DFT results

DFT-PBEsol run on AgCl, (001) film, about 8 Å thick finished: unit-cell parameter a = 3.850 angstrom, avg. NN distance rNN = 2.698 angstrom, thickness between the outermost atoms = 5.591 angstrom
EAM (force field) run on CoAgCu4 (P4mm), (110) surface, 3.7 Å film finished: surface formation energy = 1.50 J/m²
TASK run on Nb2MoZn (P4/mmm, no. 123), (110) face, 4.6 Å film finished: theoretical band gap = 0.00 eV
DFT-HSE06 run on CoSe2, (001) film, about 10 Å thick finished: average DOS within approximately ±0.2 eV of the Fermi level = 0.498 states/eV per atom
DFT-r2SCAN run on Ti2GaGe3, (010) film, about 11 Å thick (on the ordered crystal's own axes), with Hf for the outermost Ti finished: average DOS within approximately ±0.2 eV of the Fermi level = 0.535 states/eV per atom
DFT-HSE06 run on Sc4GaAl3N8 (Cm, no. 8) finished: unit-cell parameter a = 11.38 angstrom, unit-cell edge length b = 3.348 angstrom, c-axis lattice parameter = 11.38 angstrom
DFT-HSE06 run on cubic MoC (Fm-3m) finished: average DOS within approximately ±0.4 eV of the Fermi level = 0.474 states/eV per atom
DFT-HSE06 run on BaSn5Te6 (C2/m), (010) surface, 13.6 Å film finished: theoretical direct band gap = 0.973 eV
DFT-PBEsol run on Sc4Ti4Si3Ge (I4mm, no. 107) finished: volume per atom = 17.7 Å^3/atom
MACE-MPA-0 (machine-learned potential) run on VPd4Ni3Ge4 (P-4m2, no. 115), Ni-site Li (site 3 of 3), 1 in 12 finished: substitution energy = 0.20 eV
DFT-PBEsol run on L21 MnCo2Ge, Ge-site Ag, 1 in 8 finished: substitution energy = 2.25 eV
DFT-r2SCAN run on YbPtGe (Pnma), (001) surface, 11.2 Å film (remark: doubtful) finished: average DOS within approximately ±0.2 eV of the Fermi level = 2.237 states/eV per atom
DFT (LDA) run on ScHfTaO6 (P42nm, no. 102), (100) face, 4.8 Å film (remark: doubtful: it includes the strain energy of another functional's geometry) finished: surface formation energy = 1.47 J/m²
TPSS run on CaScS2 (R-3m, no. 166), Ca-site Cd, 1 in 7 finished: average DOS within approximately ±0.4 eV of the Fermi level = 0.443 states/eV per atom
SG4 run on CdSnGe2O6 (C2/c, no. 15), (001) face, 7.9 Å film finished: E_vac − E_CBM = 3.74 eV
DFT-HSE06 run on MnBiO4 (Cmmm, no. 65), (010) face, 13.5 Å film finished: electron work function = 6.04 eV
DFT-PBEsol run on LaRuIn (P-62m) finished: volume per atom = 22.2 Å^3/atom
DFT-PBEsol run on Ba3ZrTi2O9 (P-3m1, no. 164), neutral missing Ba atom (site 1 of 2), 30-atom cell, from the pure elements finished: formation enthalpy = 8.88 eV
SCAN+rVV10 run on SnPbGe10S2Se10 (Cm) finished: mixing enthalpy with respect to Pm SnGe5SSe5 and Pm PbGe5SSe5 = 0.298 meV per atom
HISS run on CaSi2 (I41/amd), La substituting for Ca, 1 in 10 finished: average DOS within approximately ±0.4 eV of the Fermi level = 0.218 states/eV per atom
DFT-PBEsol run on AgBiSTe (P4/nmm), (100) surface, 4.7 Å film finished: ionisation energy = 4.78 eV
DFT-HSE06 run on Ta2Mo3 (R-3m), (0001) surface, 4.6 Å film finished: electron work function = 3.50 eV
DFT-PBEsol run on CaMgSbI, Ca-site Bi in a sheet, 1 in 8 (remark: doubtful) finished: electron work function = 4.21 eV
PET-OMat-S (machine-learned potential) run on MgZn3Se3Te (P3m1), I substituting for Te, 1 in 4 finished: substitution energy = 0.56 eV